DFT results

With our DFT code (PBEsol), we obtain for Si: silicon with 1 B and 2 O added, and 2 Si removed, in charge state −1, structure ff365e an energy relative to the initial configuration of -1.44 eV.
Calculations on the (100) surface of Rh2SnGe (P21/c) with RPBE yield a DFT (RPBE) adsorption energy for H* of -0.16 eV, a *CH3 adsorption energy ΔE from RPBE of 0.61 eV and a ΔE_H* − ΔE_CH3* from RPBE of -0.78 eV.
Calculations on P-doped Si (8.5×10¹⁴ cm⁻³) with VASP (PBEsol) yield a binding energy (BE) of 36.6 meV, a r_rms of 3.11 nm and a freeze-out temperature of 59.3 K.
Calculations on KN3 (Pa-3) with r²SCAN+rVV10 yield a magnetic moment per atom of 0.00 μB/atom.
Calculations on tetragonal TaO5P (No. 85) with r2SCAN meta-GGA yield a calculated Eg of 4.42 eV.
Calculations on tetragonal GaLiSi2N4 (No. 82) with HSE06 hybrid DFT yield a K_HSE06 of 200 GPa, a HSE06 shear modulus G of 129 GPa and an E (HSE06) of 319 GPa.
With GGA-PBE, we obtain for monoclinic CoBaLiGe (No. 11) a crystallographic density Dx of 4.89 g/cc, a formation energy with respect to competing phases of 100 meV per atom, a crystal binding energy relative to isolated atoms of 3.32 eV atom⁻¹ and a DOS at the Fermi level of 0.55 per eV per atom.
Calculations on orthorhombic PbRu2La2 (No. 65) with r2SCAN meta-GGA yield a volume of 25.7 Å³ per atom.
With GGA-PBEsol, we obtain for ZnRh2Se4 (Fd-3m) a crystallographic density Dx of 6.96 g/cc.
With r2SCAN meta-GGA, we obtain for interstitial hydrogen in rhombohedral Al4ScTb (No. 166) (remark: 4f moments left out) a binding energy of a single interstitial H atom of -0.05 eV, an effective volume of one added hydrogen atom of 1.8 Å³ and a change in total magnetic moment of the cell on adding one H atom of 0.00 μ_B.
With r²SCAN+rVV10, we obtain for rhombohedral SnK2Cl6 (No. 148) a calculated Eg of 3.11 eV.
Calculations on the orthorhombic Pd2YSi(201) surface (No. 62) with r2SCAN meta-GGA yield a work function φ of 3.88 eV.
Calculations on hexagonal ordered Ga0.75Al0.25Sb0.25As0.75 (No. 186) with r²SCAN+rVV10 yield an E_form of -0.38 eV atom⁻¹.
With HSE06, with the vacuum from r²SCAN+rVV10, we obtain for the orthorhombic AlCuSe2(010) surface (No. 26) an IP_HSE06 of 5.47 eV and a HSE06 electron affinity of the most stable surface of 3.25 eV.
Calculations on hexagonal TaNaTe2 (No. 194) with r²SCAN+rVV10 yield an E_form of -0.63 eV atom⁻¹.
With HSE06 hybrid DFT, we obtain for rhombohedral ReNbO6 (No. 146) a calculated Eg of 3.21 eV.